DFT results

Crystal  Space group  System  Theory  Remark  Result
V_O with 2 added H near the a-HfO<sub>2</sub>/a-InGaZnO<sub>4</sub> interface  -  2.0 Å into the amorphous InGaZnO4 from interface 2  r²SCAN  one site in one model; one charge is only metastable; the glass itself may hold the carrier; the passivant doesn't stay bonded at the defect; the same calculation in HSE06 missed its lab check  +4/+2 trap level above the valence band edge of amorphous InGaZnO<sub>4</sub> 1.73 eV
BN  F-43m  Mg on B's site next to a vacancy of B, charge -1, spin 1/2, about C1 symmetry, nucleus: N with 4 B at 1.56 to 1.58 Å, 2.43 Å from the atom with the most spin  DD-PBE0 on HSE06 geometries  the ground state is unsure  isotropic hyperfine parameter A<sub>iso</sub> of ¹⁴N 7.35 MHz; ¹⁴N dipolar HFCC A<sub>dip</sub> (A∥ = A<sub>iso</sub> + 2A_dip) 2.69 MHz; ¹⁴N NQCC 0.20 MHz; local spin population from Voronoi analysis 0.042 electrons
InGaZnO<sub>4</sub>  P2/m  Li–N complex (Li<sub>Zn</sub>–N<sub>O</sub>), with its cations ordered, on the O site with 2 Ga + 2 Zn neighbours at a mean 2.03 Å, net spin 1 μB at charge +3 and 2 μB at charge +2, in a metastable form at charge +3  HISS  it has rearranged away from the named sites; one charge is never the lowest (negative U); such values missed their lab check  effective phonon energy ħΩ in charge state +3, along the +3/+2 configuration coordinate 33 meV; ΔE<sub>rel</sub> at q = +2, initial geometry q = +3 1.71 eV; Huang–Rhys factor for lattice relaxation after the charge-state change +3 → +2, evaluated in charge state +2 44; effective phonon energy ħΩ in charge state +2, along the +3/+2 configuration coordinate 36 meV; 0 K emission peak width (FWHM) for capture of a CBM electron by the +3 charge state 0.61 eV
polar orthorhombic (space group No. 29) HfO<sub>2</sub> with Ca on 3.12% of cation sites, compensating V_O on 1.56% and uncompensated V_O on 3.12% of O sites  -  stress-free, one quasi-random Hf31CaO61 cell, lowest unconstrained path found for polarization reversal in 32 formula units  r2SCAN+rVV10  the saddle is unconfirmed  average volume per cation in the transition-state structure 32.95 Å3; calculated band gap (at the transition state) 1.74 eV
HfF<sub>2</sub> on Hf/N-terminated HfN(100)  -  -  rev-vdW-DF2  -  d(Hf_ads–N_surf), shortest 2.04 angstrom; minimum Hf-Hf bond length between adsorbate and surface 3.13 angstrom; d(F_ads–Hf_surf), shortest 2.28 angstrom; d_Hf–F of the adsorbed species 2.04 angstrom
otherwise clean GaAs(001) with the β2(2×4) reconstruction  -  reaction In(CH3)2* → InCH3* + CH3* (decomposition of an adsorbed fragment; the group's CH3 moves to a surface As atom that is bonded to its site, and its In atom bonds to a surface As atom that is two bonds from its site) at a threefold atom at the trench's edge and the dimer atom that it bears (Ga-CH3 and As-In(CH3)2), 2.55 nm² cell  rev-vdW-DF2//r2SCAN+rVV10  r2SCAN+rVV10 missed its lab check on barriers; other bonds change too; the saddle covers only part of the step; the surface rearranged as it relaxed  E<sub>act</sub> 1.96 eV
Ru_Se point defect in suspended monolayer 2H-MoSe<sub>2</sub>  -  -  HSE  a hybrid suits the metal reservoir poorly; not checked against measurements  neutral formation energy from hcp Ru and solid Se 4.10 eV
a-InZnO (In:Zn = 1:3)  -  In atom (bonded to 6 O; 2.76 Å from the defect) at interstitial H (charge +1; as a hydroxyl; nearest metals Zn at 2.3 Å, Zn at 2.5 Å, In at 2.8 Å, In at 2.8 Å and In at 3.0 Å)  LAK on r2SCAN geometries  such values missed their lab check, which had only other elements; a learned potential made the glass; includes a lasting rearrangement of the glass  nuclear quadrupole interaction constant C_Q(¹¹⁵In) 30 MHz
hydroxylated m-HfO<sub>2</sub>(-111) slab with 2.3 singly coordinated and 2.3 bridge-bonded OH groups per nm² of surface  -  Ti atom (bonded to 4 O, and to 2 O of the surface) of intact adsorbed Ti(OiPr)4, coverage 0.57 per nm²  r2SCAN ΔSCF on r2SCAN+rVV10 geometries  its lab check passed, but had no case like this; its calibration, in a metal, may not carry over; less sure for a transition metal in a compound  binding energy E<sub>b</sub> of the titanium 2p3/2 level with respect to the vacuum level of the surface without adsorbates (calibrated to one measured line) 462.57 eV
tetragonal perovskite BaTiO<sub>3</sub>  -  Co substitutional on Ti (Co<sub>Ti</sub>)  DD-RSH-CAM  the perfect host is probably unstable at 0 K; this charge state isn't settled  closest cobalt–oxygen distance, charge state +3 1.75 angstrom; Δr(Co) from the lattice site, q = +3 0.57 angstrom
amorphous indium gallium zinc oxide with an atomic ratio of In:Ga:Zn = 1:1:4  -  O atom (bonded to 4 Zn; 2.59 Å from the defect) at interstitial H (charge -1; as H on metal; nearest metals Zn at 1.8 Å, Ga at 1.8 Å, Zn at 2.2 Å, Zn at 2.5 Å and Zn at 2.7 Å)  r²SCAN  not checked against measurements; a learned potential made the glass; usually not the lowest form at this charge; without the cell's charged background, about 0.2 eV higher per unit of positive charge; with the core hole its sign may differ  O 1s binding energy shift in the initial-state approximation, relative to the O mean in the pristine film 0.56 eV; initial-state oxygen 1s core-electron binding energy minus that of the same atom without the defect 0.08 eV
bulk PbF<sub>2</sub> crystal  Fm-3m  etch reaction PbF2(s) + 2 pyridine(g) → PbF2(py)2(g) (py = pyridine)  ωB97M-V//r2SCAN+rVV10  only r2SCAN+rVV10 has a lab check's verdict  energy of the overall reaction per atom removed 1.00 eV
Si-N hydrolysis step in acidic wet etching of SiCN (modeled by the Si(OH)<sub>3</sub>-N(CH<sub>3</sub>)SiH<sub>3</sub> cluster) with aqueous H<sub>3</sub>O⁺  -  3 further explicit waters, etchant at 1 mol/L, associative path  ωB97M-V/SMD//B3LYP-D4  this method missed its lab check; ωB97M-V's Si-N barriers are far below those from measured etch rates  gas-phase electronic contribution to the activation free energy at 25 °C -87.9 kJ/mol; solvation contribution to the Gibbs free energy of activation (implicit solvent, 25 °C) 54.7 kJ/mol; ZPE correction to the activation free energy at 25 °C 9.6 kJ/mol; thermal enthalpy component of the free energy barrier at 25 °C -2.9 kJ/mol; entropy term (-TΔS) of the free energy barrier at 25 °C 58.7 kJ/mol
ordered ZnSe<sub>0.25</sub>S<sub>0.75</sub>  P-43m  N substitutional on S (N<sub>S</sub>), an ordered alloy  r²SCAN  -  Bader charge on N for defect charge state q = 0 -1.36 e; Bader charge on N for defect charge state q = -1 -1.49 e
amorphous indium gallium zinc oxide with an atomic ratio of In:Ga:Zn = 2:1:2  -  O atom (bonded to 1 In and 3 Zn; 2.78 Å from the defect) at an O vacancy holding one H (charge +1; as H on metal; the missing O was bonded to 1 Ga and 3 Zn; nearest metals Zn at 2.0 Å, Zn at 2.2 Å, Ga at 2.3 Å, Zn at 2.7 Å and Zn at 3.3 Å)  HSE06 on r2SCAN geometries  such values missed their lab check; a learned potential made the glass; the sign means little, as η is near 1  ¹⁷O quadrupolar coupling constant C_Q -3.09 MHz
amorphous indium gallium zinc oxide with an atomic ratio of In:Ga:Zn = 1:4:1  -  O atom (bonded to 2 In, 1 Ga and 1 Zn; to 1 In, 1 Ga and 1 Zn without the defect; 3.78 Å from the defect) at an O vacancy holding one H (charge -1; as H on metal; the missing O was bonded to 1 In and 2 Ga; nearest metals In at 1.7 Å, Ga at 1.9 Å, Ga at 1.9 Å, Ga at 3.2 Å and Ga at 3.6 Å)  LAK on r2SCAN geometries  such values missed their lab check; a learned potential made the glass; metals trap two of the electrons, and in HSE06 such forms are almost never as stable as charge +1  ¹⁷O quadrupolar coupling constant C_Q -2.94 MHz
otherwise clean Si0.75Ge0.25(001)-2×1  -  band of the bend of SiH bonded to three Si (2 modes per cell) at the reacting site before the step Cl* + H* → HCl(g) (at the two atoms of one dimer (Si-Cl and Si-H)), 2.4 nm² cell  GGA-PBEsol  not checked against measurements; rough, from few k-points  infrared band strength per cell, summed over the two in-plane axes 820 km/mol
SnF<sub>4</sub>(001) surface  -  reaction SnBr* + 3 F* → Sn vacancy + SnF3Br(g) at a top Sn atom (originally bonded to 6 F), 1.65 nm² cell  RPBE//r2SCAN+rVV10  not checked against measurements  etch product desorption energy 1.24 eV
TaN  P-6m2  I migration by the interstitial mechanism, at rest I takes a site of N and pushes that atom out, in the slowest direction, along [001]  r2SCAN+rVV10 + harmonic transition-state theory on rescaled r2SCAN geometries and vibrations  not checked against measurements; the small cell strains the interstitial, raising its energy; the small cell strains the saddle, raising its energy; one saddle of the network is mostly a move of host atoms, with an assumed prefactor; a lower path may have been missed; most of the impurity would be trapped at vacancies, so a measured diffusivity would be lower  common logarithm of the diffusion constant in m² s⁻¹ at 100 °C -104.9; common logarithm of the diffusion constant in m² s⁻¹ at 400 °C -61.3; common logarithm of the diffusion constant in m² s⁻¹ at 800 °C -41.1; diffusion E<sub>a</sub> (local Arrhenius slope, 400 °C) 7.25 eV; log₁₀[D₀/(m² s⁻¹)] at 400 °C -7.1
amorphous indium gallium zinc oxide with an atomic ratio of In:Ga:Zn = 2:3:1  -  In atom (bonded to 5 O; 3.23 Å from the defect) at an O vacancy (charge +2; the missing O was bonded to 1 In, 1 Ga and 1 Zn; nearest metals Zn at 2.3 Å, In at 2.4 Å, Ga at 2.6 Å, In at 3.0 Å and In at 3.2 Å)  LAK on r2SCAN geometries  such values missed their lab check, which had only other elements; a learned potential made the glass; includes a lasting rearrangement of the glass  nuclear quadrupole interaction constant C_Q(¹¹⁵In) 187 MHz
As vacancy near the interface of pseudomorphic Al<sub>0.25</sub>Ga<sub>0.75</sub>As on GaAs(001)  -  5.0 Å into the Al0.25Ga0.75As from interface 1, at a site bonded to 1 Al + 3 Ga  r²SCAN  one site in one model; the defect moves or rebonds away from this site; includes a wider rearrangement of the stack; not converged with the cell's size; the same calculation in HSE06 missed its lab check  effective correlation energy U_eff at charge state -2 -0.22 eV
AlN(10-10) slab with a single H adsorbed on every top-layer N and a single NH<sub>2</sub> on every top-layer Al  -  band of the Hf-N stretch of NH bonded to Al and Hf (one mode per cell) at the reacting site after the step N-H* + N-Hf(NH2)3* → (N)2Hf(NH2)2* + NH3 (earlier: HfCl4 binds at N-H and loses Cl as HCl, then NH3 replaces the grafted group's Cl with NH2, releasing HCl (three times)), 0.9 nm² cell  r2SCAN+rVV10  the product may have lower forms; less sure, as it couples to atoms that were held  vibrational frequency in the harmonic approximation 573 cm-1
Si(100)-(2×1), with one Cl on each dimer atom  -  etch step (*Si)2(*SiCl)SiCl + Br(g) → Si-Br-Si, with the radical bridging the two atoms whose bond has parted (Br• breaking the Si-Si dimer bond), 1.18 nm² cell  rev-vdW-DF2//r2SCAN+rVV10  not checked against measurements; its electronic state is in doubt; other bonds change too; without the halogen atom's spin-orbit coupling  ΔE from the separated reactants to the product -0.98 eV
gas-phase protolysis Ru(Me-amd)2(CO)2 + HI → Ru(Me-amd)I(CO)2 + HMe-amd  -  HMe-amd: N,N'-dimethylacetamidine, Me-amd: N,N'-dimethylacetamidinate  ωB97X-D3(BJ)  -  H-N distance (new bond, second product) 1.00 angstrom; BO_Mayer(H–N) of the new bond in product 2 0.97